{"formula": "orthorhombic Al4Ca3O10Zn", "sg": "#29", "xc": "r²SCAN", "frequency of the strongest Raman-active phonon [1/cm]": 593, "Raman peak area percent (strongest line)": 12, "scattering efficiency of the most intense Raman band [×10⁻⁹ per cm per sr]": 9.7, "total Raman scattering efficiency S [×10⁻⁹ per cm per sr]": 77, "mean optical dielectric constant": 2.95}
{"formula": "orthorhombic AlLa3S6", "sg": "#36", "xc": "HSE", "ε_∞": 5.28, "optical refractive index": 2.30, "birefringence Δn": 0.044, "below-bandgap Fresnel reflectance": 0.155, "α_el [Å³ per formula unit]": 36.3}
{"formula": "trigonal B2BaBe2F2O6Zn", "sg": "#147", "xc": "r²SCAN", "u_rms of B along c at 298 K [angstrom]": 0.085, "square root of the mean-square displacement (MSD) of B along an axis normal to c at 298 K [angstrom]": 0.062, "u_rms of O along c at 298 K [angstrom]": 0.105, "square root of the mean-square displacement (MSD) of O along an axis normal to c at 298 K [angstrom]": 0.064, "u_rms of F along c at 298 K [angstrom]": 0.089, "square root of the mean-square displacement (MSD) of F along an axis normal to c at 298 K [angstrom]": 0.094}
{"formula": "tetragonal AlBS4Zn", "sg": "#82", "case": "at 600 K", "xc": "r²SCAN", "phonon thermal conductivity (κ_ph) [W/(m·K)]": 6.5, "isotopically pure κ_ph [W/(m·K)]": 6.5, "polycrystalline lattice thermal conductivity (100 nm grain size) [W/(m·K)]": 3.4, "phononic thermal diffusivity [mm²/s]": 3.1, "C_V [MJ/(m³ K)]": 2.08, "heat-capacity-weighted anharmonic linewidth-to-frequency ratio in percent": 2.4}
{"formula": "tetragonal AsNiRh", "sg": "#129", "case": "mobile holes (h⁺)", "xc": "r²SCAN+SOC", "remark": "The undoped crystal's own electrons and holes change the coefficient by 10 μV/K or more up to 10²¹ per cm³ at 300 K, up to 10²¹ at 600 K and up to 10²¹ at 900 K, and the second set's often at heavier doping and lower temperature too. Those values, of which some even have their sign reversed, hang on the overlap, and on giving electrons and holes the same relaxation time. r2SCAN can close a real gap. HSE06 gives these bands no gap", "thermopower S with 1e+18 carriers/cm³ at 300 K [μV K⁻¹]": -5, "thermopower S with 1e+19 carriers/cm³ at 300 K [μV K⁻¹]": -5, "thermopower S with 1e+20 carriers/cm³ at 300 K [μV K⁻¹]": -5, "thermopower S with 1e+21 carriers/cm³ at 300 K [μV K⁻¹]": -6}
{"formula": "tetragonal Ba3In2O6", "sg": "#139", "case": "oxygen 1s core state", "xc": "HSE", "binding energy with respect to the top of the valence band [eV]": 526.47}
{"formula": "orthorhombic CaMg2MoN4", "sg": "#31", "xc": "r²SCAN", "C44 [GPa]": 49.7, "C55 [GPa]": 70.0, "C66 [GPa]": 61.9}
{"formula": "monoclinic Mg3N6TiZr2", "sg": "#12", "xc": "HSE06+SOC", "intrinsic σ/τ along the most conductive axis at 900 K [×10¹⁸ per Ω m s]": 0.00027, "second-largest eigenvalue of the σ/τ tensor at zero doping and 900 K [×10¹⁸ per Ω m s]": 0.00026, "smallest principal value of intrinsic σ/τ at 900 K [×10¹⁸ per Ω m s]": 0.00022}
{"formula": "tetragonal AsKMn", "sg": "#129", "case": "at 300 K", "xc": "r²SCAN+rVV10", "cubic-to-harmonic force ratio in percent at classical thermal displacements": 22, "four-phonon share of heat-carrying phonon scattering in per cent": 9, "percentage of lattice thermal conductivity from wave-like tunnelling": 1}
{"formula": "monoclinic Cl8Hg2PdTl2", "sg": "#12", "case": "mobile holes (h⁺)", "xc": "r²SCAN+SOC", "remark": "The holes are so heavy that they may hop rather than move in bands, which the calculation assumes", "thermopower S with 1e+18 carriers/cm³ at 900 K [μV K⁻¹]": 817, "thermopower S with 1e+19 carriers/cm³ at 900 K [μV K⁻¹]": 623, "thermopower S with 1e+20 carriers/cm³ at 900 K [μV K⁻¹]": 425, "thermopower S with 1e+21 carriers/cm³ at 900 K [μV K⁻¹]": 229}
{"formula": "V2O3F", "sg": "Imma", "case": "at 600 K", "xc": "r²SCAN+U", "single-grain lattice thermal conductivity κ_l (a axis, 100 nm grain) [W/(m·K)]": 8.7, "lattice thermal conductivity along the b axis within a single 100 nm grain [W/(m·K)]": 6.0, "lattice thermal conductivity along the c axis within a single 100 nm grain [W/(m·K)]": 3.3}
{"formula": "tetragonal FeMnS2", "sg": "#115", "xc": "r²SCAN+rVV10", "one-dimensional rms displacement of Mn atoms at 298 K [angstrom]": 0.119, "one-dimensional rms displacement of Fe atoms at 298 K [angstrom]": 0.119, "one-dimensional rms displacement of S atoms at 298 K [angstrom]": 0.115}